1. single gas-phase pair of neutral Pd and Cs atoms, lowest electronic state found, relative to the separate atoms: scalar-relativistic ωB97M-V (remark: not checked against measurements) V(r = 0.8 Å) 700.7 eV, V(r = 0.9 Å) 445.9 eV, V(r = 1 Å) 280.6 eV, V(r = 1.1 Å) 176.4 eV, V(r = 1.2 Å) 111.3 eV, V(r = 1.3 Å) 70.64 eV
2. clean cobalt (0001) surface, reaction Hf(NMe2)4 → Hf(NMe2)3* + NMe2* (Hf(NMe2)4 = tetrakis(dimethylamido)hafnium) at a full inhibitor layer of acetylacetone (enol) (bound by Hacac → C5H7O2* + ½ H2; 2.7 per nm²), 1.47 nm² cell, gas at 10 Pa: transition-state theory on optB88-vdW//r2SCAN+rVV10 (remark: not checked against measurements; a structure isn't fully relaxed; from a constrained structure, not a true saddle; with estimated vibrations) base-10 logarithm of the unimolecular rate constant from the adsorbed state in s⁻¹ at 250 °C -25.2
3. hydrolysis of the Si–N linkage of the Si(OH)₂-NH moiety in a ring-shaped silicon nitride model cluster, Si(OH)₂NH(SiH₂NH)₃, in water with H₃O⁺ acting as the acid, 3 further explicit waters, etchant at 1 mol/L, associative path: PBE0-D3(BJ)/SMD//B3LYP-D4 (remark: this method missed its lab check; ωB97M-V's Si-N barriers are far below those from measured etch rates) largest free energy barrier at 25 °C measured from the reactants or any preceding minimum 43.0 kJ mol⁻¹, log₁₀(k_TST/s⁻¹) per bond (25 °C, [etchant] = 1 M) 5.3
4. o-phase Hf₀.₅Zr₀.₅O₂ MIM stack (TiN(111) electrodes, O excess of 5.6 atoms nm⁻²), Ti atom (bonded to 3 N at 2.08 to 2.09 Å and 2 O at 2.17 to 2.29 Å; 3.5 Å from the defect's centre; in the electrode's outer plane that the polarization points towards) at F on O's site (2.0 Å into the orthorhombic Hf0.5Zr0.5O2 from the electrode's outer plane that the polarization points towards) in a stack: r2SCAN ΔSCF (remark: atoms' shifts narrowly missed their lab check; one small model of the interface; the oxide has a head-to-head domain wall) XPS binding energy of Ti 2p3/2 with respect to the Fermi level, calibrated to a single experimental line 454.67 eV, shift in the titanium 2p binding energy from its average in the interior of the electrode in the structure without the defect -0.48 eV
5. SiCl₄ adsorbed at the bare (010) face of α-MoO₃, coverage 0.77 per nm², intact: RPBE-D3//r2SCAN+rVV10 (remark: not checked against measurements) E_slab+ads − E_slab − E_ads,free -0.31 eV
6. dissociation step Ti(CH₃)₂(a) → Ti(CH₃)(a) + CH₃(a) on the Si-terminated C49-TiSi₂(021) slab (bulk cell with a < c < b): harmonic transition-state theory on optB88-vdW//rev-vdW-DF2 (remark: the same calculation in rev-vdW-DF2 missed its lab check on barriers; a bond is so stretched that an adsorbate may be little more than its pieces; the path may not begin at the reactant's pose; DFT didn't follow the whole path) log10 of the forward rate constant in s⁻¹ at 200 °C 11.7, log10 of the forward rate constant in s⁻¹ at 300 °C 12.0, log10 of the forward rate constant in s⁻¹ at 400 °C 12.1
7. amorphous indium-zinc oxide (1:3 In:Zn), Zn atom (bonded to 3 O; to 4 O without the defect; 1.61 Å from the defect) at an O vacancy (charge 0; the missing O was bonded to 2 In and 1 Zn; nearest metals Zn at 1.6 Å, In at 1.9 Å, In at 2.3 Å, Zn at 2.7 Å and Zn at 3.1 Å): r²SCAN (remark: not checked against measurements; a learned potential made the glass; it may ionize in a larger cell; with the core hole its sign may differ) initial-state Zn 1s binding energy relative to the average for zinc in the defect-free film 0.53 eV, Zn 1s binding energy shift without final-state effects, relative to the same atom in the absence of the defect 0.96 eV
8. (001) silicon with Hf₀.₅Zr₀.₅O₂ over an interlayer of SiO₂, model's 22 O atoms bonded to two Si in the amorphous SiO2 on the channel's lower face in a stack: PBEsol on HSE06 geometries (remark: atoms' shifts narrowly missed their lab check; one small model of the interface; includes this model's interface dipole) average initial-state O 1s core-level shift relative to the mean binding energy inside the amorphous SiO₂ on the top surface of the channel 0.06 eV, minimum initial-state O 1s BE shift vs. the mean BE inside a-SiO₂ on the channel's top face -0.56 eV, highest initial-state ΔEB(O 1s) relative to the mean EB inside the amorphous SiO₂ layer on the upper side of the channel 0.72 eV
9. otherwise clean GaN(10-10), band of the N-H stretch of NH bonded to three Ga (one mode per cell) at the reacting site before the step H* + H* → H2(g) (at two bonded surface atoms (Ga-H and N-H)), 1.3 nm² cell: rev-vdW-DF2 band position (harmonic approximation) 3330 1/cm
10. an isolated pair of neutral Ne and Cu atoms, lowest electronic state found, spin-unrestricted: scalar-relativistic r2SCAN Nα − Nβ at R = 1 Å 1, Nα − Nβ at R = 1.1 Å 1, Nα − Nβ at R = 1.2 Å 1, Nα − Nβ at R = 1.3 Å 1, Nα − Nβ at R = 1.4 Å 1, Nα − Nβ at R = 1.5 Å 1
11. AlHF2 adsorbed on Al-terminated Al3Ti(110): optB88-vdW//rev-vdW-DF2 (remark: the same calculation in rev-vdW-DF2 missed its lab check) chemisorption or physisorption energy (negative if bound) -1.86 eV, formation energy relative to Al(s), HF(g) and H₂(g) -4.36 eV
12. CH₃C(CH₂)(CH₃)NH₂* → CH₃C(CH₂)CH₃* + NH₂* on N/Ti-terminated TiN(100): optB88-vdW//rev-vdW-DF2 (remark: not checked against measurements) reaction energy for separately adsorbed reactants and products 0.06 eV
13. hexafluoroacetylacetone (enol) adsorbed on Si(111), with one H on each top Si atom, coverage 0.87 per nm², intact: r2SCAN+rVV10 (remark: at best metastable, as a reacted form is lower in r2SCAN+rVV10) net QTAIM charge of the adsorbate -0.05 e, adsorption-induced vacuum level shift 0.04 eV
14. OH-terminated α-Al₂O₃(0001) with a bridging OH density of 15.3 nm⁻², ordered monolayer of the silanetriol C11H26O3Si (O-H* + R-Si(OH)3 → O-Si(OH)2R* + H2O, R = undecyl): r2SCAN+rVV10 on rev-vdW-DF2 geometries (remark: this kind of calculation missed its lab check; the silanes aren't cross-linked) more stable of the coverages 3.41 and 5.11 by energy per molecule 3.41 molecules/nm²
15. process LaOBr(g) + e⁻ → LaO(g) + Br⁺(g) + 2e⁻: CCSD(T)//ωB97X-D3(BJ) (remark: not checked against measurements) thermodynamic threshold energy at 0 K 15.87 eV
16. CCl4 adsorbed on α-cristobalite SiO2(101) with 4.9 single silanols per nm², coverage 0.61 per nm², intact: ωB97M-V//r2SCAN+rVV10 (remark: the same calculation in r2SCAN+rVV10 missed its lab check) E_slab+ads − E_slab − E_ads,free -0.43 eV